{"formula": "Rh(CO)2(ads) on Rh(100)", "xc": "RPBE//rev-vdW-DF2", "remark": "the same calculation in rev-vdW-DF2 missed its lab check", "formation energy (against Rh(s), CH4(g), H2O(g) and H2(g)) [eV]": 2.74}
{"formula": "cyclo-CH2CH2CHCHCH adsorbed on the Al/Ru-terminated RuAl(110) surface", "xc": "rev-vdW-DF2", "remark": "this method missed its lab check", "formation energy (against CH4(g) and H2(g)) [eV]": 3.75}
{"formula": "Al(N(CH3)2)(C2H5) adsorbed on the aluminum-terminated (110) face of D0₂₃-type ZrAl3", "xc": "RPBE//rev-vdW-DF2", "remark": "the same calculation in rev-vdW-DF2 missed its lab check", "formation energy (against Al(s), CH4(g), NH3(g) and H2(g)) [eV]": 2.81}
{"formula": "AlCl-precovered Ir(111) (4.8 AlCl per nm²) with adsorbed AlCl2", "case": "surface cell area 1.03 nm²", "xc": "optB88-vdW//rev-vdW-DF2", "remark": "the same calculation in rev-vdW-DF2 missed its lab check on clean surfaces", "formation energy (against Al(s), HCl(g) and H2(g)) [eV]": -4.57, "change in adsorption energy from the clean surface (positive if weaker) [eV]": -0.20}